Simulation summary

hexagonal VNbN2 (space group P-6m2, #187); DFT (PBE); average Fermi velocity 2.406 10⁵ m/s
trigonal GaAuSe2 (space group P3m1, #156); DFT (PBE) (remark: doubtful); average Fermi velocity 2.896 10⁵ m/s
cubic Al3Au (space group Fm-3m, #225); r2SCAN meta-GGA; average Fermi velocity 10.01 10⁵ m/s
tetragonal In2CuAg (space group P4mm, #99); MS2 (remark: doubtful); average Fermi velocity 9.728 10⁵ m/s
cubic Ga3Li (space group Pm-3m, #221), same cell size and shape as LiAl3; r2SCAN meta-GGA (remark: doubtful); average Fermi velocity 13.81 10⁵ m/s
hexagonal close-packed Sn, at a pressure of 1.5 GPa; WC (remark: doubtful); average Fermi velocity 13.00 10⁵ m/s
trigonal BiAu2Pd (space group P3m1, #156), at a pressure of 8 GPa; DFT-LDA (remark: doubtful); average Fermi velocity 7.952 10⁵ m/s
hexagonal Si (space group P63/mmc, #194); r2SCAN meta-GGA (remark: doubtful); average Fermi velocity 14.92 10⁵ m/s